{"formula": "Fe4Ni15Pt", "sg": "P4/mmm, No. 123", "xc": "r2SCAN", "shortest Fe–Ni distance [Å]": 2.46, "Ni–Ni nearest-neighbor distance [Å]": 2.47, "shortest Ni–Pt distance [Å]": 2.50}
{"formula": "SrMg6Ga4", "sg": "P-6m2, No. 187", "xc": "r2SCAN", "shortest Mg–Ga distance [Å]": 2.72, "shortest Sr–Mg distance [Å]": 3.58}
{"formula": "C12H9ClN4Pt", "sg": "C2/c, No. 15", "xc": "r²SCAN+rVV10", "electron effective mass [m_0]": 4.00}
{"formula": "YIr3Cu2", "sg": "P6/mmm, No. 191", "xc": "r2SCAN", "DOS at the Fermi level [per eV per atom]": 0.60}